Computed values

| Compound | Space group | Functional | Result |
|---|---|---|---|
| Mg₂RhGe | P6₃/mmc, no. 194 | r²SCAN | minimum Rh–Ge interatomic distance 2.46 angstrom; minimum Mg–Rh interatomic distance 2.86 angstrom |
| Zr2Nb3Si4 | P21/c | r²SCAN | closest Si–Si contact distance 2.41 angstrom; minimum Nb–Si interatomic distance 2.55 angstrom; minimum Zr–Si interatomic distance 2.75 angstrom |
| LaNi₂Al | P6₃/mmc, no. 194 | r²SCAN | minimum Ni–Al interatomic distance 2.46 angstrom; minimum La–Ni interatomic distance 2.82 angstrom |
| Ru₂Ga₃ | I4/mmm, no. 139 | r²SCAN | minimum Ru–Ga interatomic distance 2.56 angstrom |
| Mn₆Co₅Ga | Cmmm, no. 65 | r²SCAN | minimum Mn–Co interatomic distance 2.45 angstrom; minimum Mn–Ga interatomic distance 2.58 angstrom |
| Ag3BiBr2Cl6 | C2/m | r²SCAN+rVV10 | minimum Ag–Br interatomic distance 2.64 angstrom; minimum Ag–Cl interatomic distance 2.65 angstrom; minimum Bi–Cl interatomic distance 2.72 angstrom |
| Nd₂OsO₅ | I4/m, no. 87 | r²SCAN | minimum Os–O interatomic distance 1.92 angstrom; minimum Nd–O interatomic distance 2.36 angstrom |
| Hf₅VSi₄ | P4/m, no. 83 | r²SCAN | closest Si–Si contact distance 2.43 angstrom; minimum V–Si interatomic distance 2.67 angstrom; minimum Hf–Si interatomic distance 2.68 angstrom |
| Y5PdIn2 | Pbam | r²SCAN | minimum Y–Pd interatomic distance 2.84 angstrom; minimum Y–In interatomic distance 3.18 angstrom |
| Cs3NiBr5 | C2/m | r²SCAN+U+rVV10 | minimum Ni–Br interatomic distance 2.39 angstrom; minimum Cs–Br interatomic distance 3.53 angstrom |
| Sr₂Zr₂Sb₂OF₂ | I4/mmm, no. 139 | r²SCAN | minimum Zr–O interatomic distance 2.18 angstrom; minimum Sr–F interatomic distance 2.52 angstrom; minimum Zr–Sb interatomic distance 3.03 angstrom |
| HfTa₂Rh₅ | Pbam, no. 55 | r²SCAN | minimum Ta–Rh interatomic distance 2.62 angstrom; minimum Hf–Rh interatomic distance 2.67 angstrom |
| Y₆Mg₂₃Se | Fm-3m, no. 225 | r²SCAN | minimum Y–Se interatomic distance 2.88 angstrom; closest Mg–Mg contact distance 2.91 angstrom |
| YMg14Co | Pm | r²SCAN | minimum Mg–Co interatomic distance 2.81 angstrom; closest Mg–Mg contact distance 2.93 angstrom; minimum Y–Co interatomic distance 3.07 angstrom |
| BaTiS3 | Cmc21 | r²SCAN | minimum Ti–S interatomic distance 2.25 angstrom; minimum Ba–S interatomic distance 3.37 angstrom |
| CaIrAl | Pnma, no. 62 | r²SCAN | minimum Ir–Al interatomic distance 2.55 angstrom; minimum Ca–Ir interatomic distance 2.97 angstrom |
| Cs₅AgI₄ | I4/mmm, no. 139 | r²SCAN+rVV10 | minimum Cs–Ag interatomic distance 3.77 angstrom; minimum Cs–I interatomic distance 3.82 angstrom |
| LaYPt2Si2 | P-3m1 | r²SCAN | minimum Pt–Si interatomic distance 2.41 angstrom; minimum Y–Pt interatomic distance 3.12 angstrom; minimum La–Si interatomic distance 3.27 angstrom |
| Tc₂N | P6₃/mmc, no. 194 | r²SCAN | minimum Tc–N interatomic distance 2.14 angstrom |
| ditechnetium pentoxide | C2/c, no. 15 | r²SCAN | minimum Tc–O interatomic distance 1.83 angstrom |
| Cs3K3SrI8 | R-3m | r²SCAN+rVV10 | minimum Sr–I interatomic distance 3.30 angstrom; minimum K–I interatomic distance 3.51 angstrom; minimum Cs–I interatomic distance 3.80 angstrom |
| SrLa₂InN | P4/mmm, no. 123 | r²SCAN+rVV10 | minimum La–N interatomic distance 2.56 angstrom; minimum Sr–N interatomic distance 2.61 angstrom; minimum Sr–In interatomic distance 3.62 angstrom |
| Ba₅Bi₂P | C2/c, no. 15 | r²SCAN+rVV10 | minimum Ba–P interatomic distance 3.15 angstrom; minimum Ba–Bi interatomic distance 3.54 angstrom |
| half-doped LSMO | Imm2, no. 44 | r²SCAN+U | minimum Mn–O interatomic distance 1.93 angstrom; minimum La–O interatomic distance 2.47 angstrom; minimum Sr–O interatomic distance 2.52 angstrom |
| Sc₂TiP₃ | C2/m, no. 12 | r²SCAN | minimum Ti–P interatomic distance 2.54 angstrom; minimum Sc–P interatomic distance 2.60 angstrom |
| Zr₂RhAu | P4/mmm, no. 123 | r²SCAN | minimum Zr–Rh interatomic distance 2.84 angstrom; minimum Zr–Au interatomic distance 2.99 angstrom |
| Sc₃Ni₆Zn₂ | Im-3m, no. 229 | r²SCAN | minimum Ni–Zn interatomic distance 2.41 angstrom; minimum Sc–Ni interatomic distance 2.58 angstrom |
| TlMnGaF6 | P312 | r²SCAN+U | minimum Ga–F interatomic distance 1.90 angstrom; minimum Mn–F interatomic distance 2.13 angstrom; minimum Tl–F interatomic distance 2.80 angstrom |
| GdIBr | Pm, no. 6 | r²SCAN+rVV10 | minimum Gd–Br interatomic distance 2.94 angstrom; minimum Gd–I interatomic distance 3.11 angstrom |
| Mg₂TiSnO₆ | R3, no. 146 | r²SCAN | minimum Ti–O interatomic distance 1.90 angstrom; minimum Mg–O interatomic distance 2.01 angstrom; minimum Sn–O interatomic distance 2.01 angstrom |
| RbScAs2O7 | P21/c | r²SCAN | minimum As–O interatomic distance 1.65 angstrom; minimum Sc–O interatomic distance 2.04 angstrom; minimum Rb–O interatomic distance 2.89 angstrom |
| KCuF₄ | P2₁/c, no. 14 | r²SCAN | minimum Cu–F interatomic distance 1.76 angstrom; minimum K–F interatomic distance 2.67 angstrom |